| crystal | case | method | remark | result |
|---|---|---|---|---|
| Pnma Sb2S3(100) on P-4m2 AlInP2(100) [zincblende (110)] | - | r2SCAN+rVV10 | - | interfacial work of separation 0.37 J/m²; minimum distance across the interface d_min 2.12 Å; interface dipole potential step ΔV -0.06 eV |
| Imma MgB7(011) with a P4_2/mnm GeO2(100) overlayer | - | r2SCAN+rVV10 | - | interfacial work of separation 2.00 J/m²; minimum distance across the interface d_min 1.49 Å; interface dipole potential step ΔV 0.49 eV |
| Ni(001) coating on monoclinic tungsten trioxide-structured WO3(−101) | - | r2SCAN+rVV10 | this method failed a lab check: a work of adhesion's change between two substrates | interfacial work of separation 1.07 J/m²; work of adhesion (capped at twice the metal surface energy) 1.07 J/m²; wetting angle 129 ° |
| interface between crystalline Os3Ta and amorphous Al2O3 | - | r2SCAN | a learned potential made the glass; this method failed its lab check | effective work function (EWF) 4.725 eV |
| V in place of Si at the interface of SiO2 on 4H-SiC(0001) | 1.74×10¹⁴ per cm² | HSE06 | energies inside the oxide are probably several eV too high; an idealized interface; this method failed its lab check | substitutional site energy on the Si site in the interior of 4H-SiC, relative to the main interface site 0.84 eV; relative energy of the substitutional impurity on the Si site in the 1st atomic layer of 4H-SiC (main interface site = 0) 0.00 eV; energy change on moving the impurity from the main interface site to the Si site in the bulk of SiO2 0.69 eV |
| WGe2 in contact with Cd2SeTe(110) | - | r2SCAN with HSE06 band edges | this method failed a lab check: a barrier's change between two contacts on one III–V crystal; this method failed a lab check: a barrier's change between two nitrides or other such compounds on Si or Ge | n-SBH 0.07 eV; p-SBH 1.03 eV |
| P2_1/m ZrS3(001) with a Cmcm YGe(001) overlayer | - | r2SCAN+rVV10 | - | minimum distance across the interface d_min 2.27 Å; interface dipole potential step ΔV -1.49 eV |
| P6/mmm NdGa2(10-12)/P-4m2 CdZnTe2(100) [zincblende (110)] Schottky contact | - | r2SCAN+rVV10 with HSE06 band edges | this method failed a lab check: a barrier's change between two metals on one substrate; 4f levels left out | n-SBH 0.22 eV; p-SBH 1.31 eV |